Computed values

rhombohedral Zr-Ti-Rh compound Zr₂Ti₃Rh (R3̄m) by DFT (r2SCAN) (remark: metallic, and in good metals electrons carry most of the heat) => B/G ratio 2.57, longitudinal speed of sound 5.56 km/s, transverse sound velocity 2.81 km/s, vm 3.15 km/s, Debye temp. 356 K, minimal lattice thermal conductivity (k_min) 0.90 W/mK
monoclinic MnGe₂O₆ (C2/c) by r2SCAN+U => B/G ratio 1.80, longitudinal speed of sound 6.56 km/s, transverse sound velocity 3.70 km/s, vm 4.12 km/s, Debye temp. 536 K, minimal lattice thermal conductivity (k_min) 1.5 W/mK
monoclinic Pd-Pt-In compound Pd₃Pt₄In₂ (C2/m) by DFT (r2SCAN) (remark: metallic, and in good metals electrons carry most of the heat) => B/G ratio 3.64, longitudinal speed of sound 4.19 km/s, transverse sound velocity 1.88 km/s, vm 2.12 km/s, Debye temp. 250 K, minimal lattice thermal conductivity (k_min) 0.70 W/mK
triclinic WSe₆ICl₆ (P1̄) by r2SCAN+U+rVV10 => B/G ratio 2.15, longitudinal speed of sound 2.53 km/s, transverse sound velocity 1.36 km/s, vm 1.51 km/s, Debye temp. 149 K, minimal lattice thermal conductivity (k_min) 0.32 W/mK